formula, symmetry, case, observed, functional, electron affinity [eV]
LiMgN, Pnma, "(001) surface, 10.0 Å film", -, HSE06@PBE, 2.36
GaInSSe, "R3m, rhombohedral", "sheet, 2-layer slab", -, PBE+D3(BJ), 4.66
GeSiO₄(100) surface, "P4̄2₁m, tetragonal", 8.5 Å thick film, -, PBE0@PBE, 4.36
α-tellurium dioxide(001) surface, -, 9.3 Å thick film, -, DFT (r2SCAN), 2.77
cadmium chloride, "R3̄m, rhombohedral", "sheet, 2-layer slab", -, HSE06@PBE, 3.92
boron nitride, "P6̄m2, hexagonal", "sheet, 3-layer slab", "BN (cubic, F-43m): electron affinity = -0.3 eV", DFT (LDA), 1.82
SrF2, Pnma, "(001) surface, 3.7 Å film", -, DFT (PBEsol), 1.56
SnPb₂S₂Te(112̄0) surface, "P3m1, trigonal", 6.5 Å thick film, -, DFT (PBE), 3.88